When GeSiCSn (space group P3m1, No. 156) is calculated with revPBE (remark: doubtful: it includes the strain energy of another functional's geometry), the formation energy per atom is 0.52 eV/atom.
We ran LAK on Rb2NiO2 (space group I4/mmm, No. 139) (remark: doubtful: it includes the strain energy of another functional's geometry) and found that its formation energy per atom is -1.44 eV/atom.
We ran r2SCAN+D3(BJ) on AlB3As4 (space group C2/m) and found that its formation energy per atom is 0.01 eV/atom.
When AuCuMg2Si2 (space group F222) is calculated with AM05 (remark: doubtful: it includes the strain energy of another functional's geometry), the formation energy per atom is -0.03 eV/atom.
When WMoTe4 (space group P-6m2, No. 187) is calculated with DFT-LDA (remark: doubtful: it includes the strain energy of another functional's geometry), the formation energy per atom is -0.19 eV/atom.
When Mg4PbP2As2 (space group P4/mmm, No. 123) is calculated with DFT (PBE) (remark: doubtful: it includes the strain energy of another functional's geometry), the formation energy per atom is -0.25 eV/atom.
When Bi4PO4Cl (space group C2/m) is calculated with DFT (PBEsol) (remark: doubtful: it includes the strain energy of another functional's geometry), the formation energy per atom is -0.95 eV/atom.
We ran rSCAN on Hf4Zr2CS5 (space group Cm, No. 8) (remark: doubtful: it includes the strain energy of another functional's geometry) and found that its formation energy per atom is -1.50 eV/atom.